DFT results

compound; case; method; remark; length of the shortest zirconium–nitrogen bond [Å]; largest bonded Zr–N distance [Å]; length of the shortest zirconium–carbon bond [Å]; largest bonded Zr–C distance [Å]; closest Zr–O contact distance to the surface [Å]; maximum Zr–O bond distance to the substrate [Å]
amorphous HfO2 with 6.7 OH per nm²; "Zr atom (in C9H17N2Zr; bonded to 2 N and 5 C, and to 2 O of the surface) of the adsorbed product of the step O-H* + ZrCp(NMe2)3 → O-Zr(C5H5)(NMe2)2* + HNMe2, coverage 0.84 per nm²"; r²SCAN+rVV10; "one small patch, and a learned potential made the glass; the product may have lower forms"; 2.10; 2.27; 2.62; 2.63; 1.90; 2.43